Calculated properties

AlC4Sc8 (#87) by r2SCAN → site moments (Al) -0.08 μB, site moments (C) -0.03 μB
Ba6FGa2N (#225) by r2SCAN+rVV10 → site moments (Ga) 0.38 μB
MnAl2(PO4)2F2·5H2O (P-1) by r2SCAN+U → site moments (Mn) 4.27 μB
CoIr3O12Sr4 (#2) by r2SCAN+U → site moments (Co) 2.66 μB
Be2H8LiPu (#147) by r2SCAN → site moments (Pu) 4.31 μB
H6Ni2Pa (#191) by r2SCAN → site moments (Pa) 0.79 μB, site moments (Ni) 0.11 μB
NiRhPd (I4mm) by r2SCAN → site moments (Ni) 1.06 μB, site moments (Rh) 0.99 μB, site moments (Pd) 0.36 μB
Mn23Th6 (#225) by r2SCAN → site moments (Th) -0.17 μB
Ga2Sc3Y (#71) by r2SCAN → site moments (Y) 0.16 μB
orthorhombic BFe3 (#62) by r2SCAN → site moments (B) -0.21 μB
Al4Ni15V (#123) by r2SCAN → site moments (V) -0.13 μB
Ni(NH3)4(SCN)2 (#12) by r2SCAN+rVV10 → site moments (Ni) 1.64 μB